DFT results

formula; system; method; average low-frequency dielectric constant at constant strain; lowest principal static κ at fixed strain; intermediate principal low-frequency dielectric constant at constant strain, ionic plus electronic; largest principal static relative permittivity ε^S
In-Ta co-doped m-Hf0.5Zr0.5O2 (P21/c), 3.12 cat% In and 3.12 cat% Ta; stress-free, one quasi-random Hf15Zr15InTaO64 cell; DFT (LDA); 18.7; 15.2; 19.4; 21.4